1. oxidative attack of peracetic acid on the Ge–Si bond of GeH(SiH3)2–SiH3 (a cluster mimicking SiGe) in aqueous medium, 3 additional explicit water molecules, 1 M etchant, single-step oxidation: ωB97M-V/C-PCM//B3LYP-D4 (remark: this method missed its lab check; ωB97M-V's barriers for Ge and SiGe are far above those from measured etch rates) free energy of activation ΔG_act (25 °C, max. rise from reactants or any prior minimum) 130.8 kJ/mol, log10 of the pseudo-first-order Eyring rate constant per bond in s⁻¹ at 25 °C and 1 mol/L etchant -10.1
2. gas-phase reaction IrCp(chd) + NH3 → Ir(NH2)(chd) + CpH, chd: 1,3-cyclohexadiene: transition-state theory on r2SCAN-D4//PBE0-D3(BJ) (remark: not checked against measurements; the saddle lies below the separated products; the barrier from the reactants' complex may be much higher) log10 of the effective first-order rate constant in s⁻¹ for 100 Pa of coreactant at 200 °C -12.0, log10 of the effective first-order rate constant in s⁻¹ for 100 Pa of coreactant at 300 °C -9.5, log10 of the effective first-order rate constant in s⁻¹ for 100 Pa of coreactant at 400 °C -7.7
3. the reaction Al(C2H5)3* → Al(C2H5)2* + C2H5* on Al-terminated θ-CuAl2(001) precovered with 1.1 acac per nm², 1.83 nm² cell, acac: acetylacetonate: harmonic transition-state theory on optB88-vdW//rev-vdW-DF2 (remark: the same calculation in rev-vdW-DF2 missed its lab check on clean surfaces' barriers; may be too fast, as any rise to the separated fragments isn't counted) log10 of the reactive sticking probability at 300 °C, assuming no blocking by the layer 0.0
4. third transition state in the aqueous cleavage of the Si-O bond of Si(OH)3-OTi(OH)3 (a cluster model of a silicate of Ti) by H3PO4, 3 further explicit waters, etchant at 1 mol/L, associative path; at this point: Si-O breaks and H transfer: ωB97M-V/SMD//B3LYP-D4 Wiberg bond index of the Si–O bond to the leaving group 0.21, partial charge on the central Si from IAO population analysis 1.91 e, net atomic charge of the leaving O from IAO population analysis -0.78 e
5. Mo(CO)(NO)* → Mo(NO)* + CO* on Mo(321): rev-vdW-DF2 (remark: this method missed its lab check; a lower path, on which other bonds change too, may exist) energy barrier for the surface reaction from the adsorbed initial state 0.78 eV
6. pair of neutral P and Hg atoms in vacuum, lowest state found, referenced to the free atoms: scalar-relativistic CCSD(T) (remark: not checked against measurements) interatomic potential at 0.5 Å 1723.5 eV, interatomic potential at 0.6 Å 969.3 eV, interatomic potential at 0.7 Å 582.4 eV, interatomic potential at 0.8 Å 358.8 eV, interatomic potential at 0.9 Å 222.1 eV, interatomic potential at 1 Å 138.7 eV
7. dissociation of adsorbed NO into adsorbed N and O on Si-terminated tetragonal MoSi2(112): optB88-vdW//rev-vdW-DF2 (remark: the same calculation in rev-vdW-DF2 missed its lab check; the surface itself rearranges) energy barrier for the surface reaction from the adsorbed initial state 0.12 eV
8. pristine RuAl(110), surface Ru atom (bonded to H, 6 Al and 4 Ru, and to 2 C of the adsorbate; 0.2 Å above the adsorbate-free surface's top heavy atom; one of 2 alike) beside reacted GaEt3 (split into C2H5Ga (on Al and Ru) and 2 × C2H5 (on Ru)), adsorbed at an areal density of 1.00/nm²: RPBE ΔSCF on r2SCAN+rVV10 geometries (remark: its lab check passed, but had no case like this; its calibration, in a metal, may not carry over; other products may be lower) Ru 3d5/2 BE (vs. E_F, one-point calibration to experiment) 279.16 eV
9. antipolar orthorhombic (Pbca) Hf0.5Zr0.5O2 with Ti on 6.25% of the cation sites, clamped to the polar phase's (111) plane at -2% biaxial strain, in its own lowest orientation, one quasi-random Hf15Zr15Ti2O64 cell: r2SCAN+rVV10 (remark: not checked against measurements) min(a_pc, b_pc, c_pc) 4.962 Å, intermediate pseudocubic lattice parameter 5.017 Å, largest pseudocubic lattice parameter 5.190 Å
10. the aqueous cleavage of the Si-Si bond of Si(SiH3)2F-SiH3 (a cluster model of silicon) by HF, 3 further explicit waters, etchant at 1 mol/L, associative path: ωB97M-V/SMD//B3LYP-D4 (remark: this method missed its lab check; in ωB97M-V/SMD it lies below a neighboring minimum, so is no barrier from that side) G_rel of the Si–F bond-forming, H-transfer transition state TS1 (25 °C, zero at separated reactants) 32.7 kJ/mol
11. COOH* → CO* + OH* on Al-terminated Al3Ta(110): harmonic transition-state theory on r2SCAN+rVV10//rev-vdW-DF2 (remark: the same calculation in rev-vdW-DF2 missed its lab check on barriers) 200 °C forward rate constant, log10(k/s⁻¹) 6.4, 300 °C forward rate constant, log10(k/s⁻¹) 7.5, 400 °C forward rate constant, log10(k/s⁻¹) 8.2, log10 of the reverse rate coefficient in s⁻¹ per surface site at 300 °C, for unit coverages of the reacting species -0.7
12. pair of neutral Hf and Ir atoms in vacuum, lowest state found, referenced to the free atoms: scalar-relativistic LDA (remark: not checked against measurements; lacks spin-orbit coupling, which matters here) interatomic potential at 1.1 Å 158.0 eV, interatomic potential at 1.2 Å 92.79 eV, interatomic potential at 1.3 Å 52.78 eV, interatomic potential at 1.4 Å 28.08 eV, interatomic potential at 1.5 Å 12.82 eV, interatomic potential at 1.6 Å 3.450 eV
13. titanium disilicide (TiSi2) (Fddd, No. 70), Ti-site Mg (Mg_Ti), rich conditions defined by equilibrium with the elemental solids or by vacancy formation energies falling to zero, other intermetallic or compound phases disregarded: r2SCAN meta-GGA (remark: not checked against measurements) E_sol(Mg), Ti-rich, μ_Mg = E_bulk(Mg) 3.10 eV, E_sol(Mg), Si-rich, μ_Mg = E_bulk(Mg) 1.51 eV
14. dinickel boride (Ni2B) (I4/mcm, No. 140), grain-boundary-free, perfectly rough surfaces (p = 0), orientationally averaged: r2SCAN + a Boltzmann size-effect model (remark: not checked against measurements; its bulk resistivity comes from a calculation that missed its lab check) line resistivity at 295 K (5 nm CD, aspect ratio 1) 25.5 μΩ·cm, line resistivity at 295 K (10 nm CD, aspect ratio 1) 16.8 μΩ·cm, line resistivity at 295 K (20 nm CD, aspect ratio 1) 12.4 μΩ·cm, line resistivity at 295 K (50 nm CD, aspect ratio 1) 9.86 μΩ·cm
15. Si-terminated TiSi(210) (lattice constants b < c < a) with adsorbed SiHI3: RPBE//rev-vdW-DF2 (remark: the same calculation in rev-vdW-DF2 missed its lab check; an adsorbate has partly split; some starts fell apart, so it may be short-lived) adsorption energy ΔE_ads (exothermic negative) -0.49 eV, formation energy w.r.t. HI(g) + SiH4(g) + H2(g) -2.30 eV
16. alpha-quartz SiO2 (P3221), As on Si's site next to interstitial H, net spin 1 μB at charge -1 and 0 μB at charge -2, in a metastable form at charge -1: r2SCAN meta-GGA (remark: one charge is never the lowest (negative U); the pair isn't bound at some charges) mass-weighted lattice relaxation ΔQ between the -1 and -2 charge states 4.40 amu^½ Å, maximum atomic displacement between charge states -1 and -2 0.54 Å